First-principles data

At the r²SCAN level, a Pᵢ center in Ag (No. 225) (remark: not checked against measurements) shows a formation energy relative to that of P's most stable site of 1.25 eV. According to RPBE, a P_Al center in NiAl (No. 221) (remark: not checked against measurements) has a formation energy relative to that of P's most stable site (extreme Ni-rich limit, where a native defect costs no energy) of 0.00 eV, a formation energy relative to that of P's most stable site (extreme Al-rich limit, where a native defect costs no energy) of 0.00 eV and a formation energy relative to that of P's most stable site (chemical potentials midway between their two extremes) of 0.00 eV. At the GGA-PBEsol level, a Pᵢ center in CoSi₂ (No. 225) (remark: not checked against measurements; a host atom left its site as it relaxed) shows a formation energy relative to that of P's most stable site (extreme Co-rich limit, where a native defect costs no energy) of 1.23 eV, a formation energy relative to that of P's most stable site (extreme Si-rich limit, where a native defect costs no energy) of 1.20 eV and a formation energy relative to that of P's most stable site (chemical potentials midway between their two extremes) of 1.02 eV. According to r²SCAN, off-center P on Ta's site in TaSi2 (P6222) (remark: not checked against measurements) has a formation energy relative to that of P's most stable site (extreme Ta-rich limit, where a native defect costs no energy) of 6.51 eV, a formation energy relative to that of P's most stable site (extreme Si-rich limit, where a native defect costs no energy) of 0.27 eV and a formation energy relative to that of P's most stable site (chemical potentials midway between their two extremes) of 3.39 eV.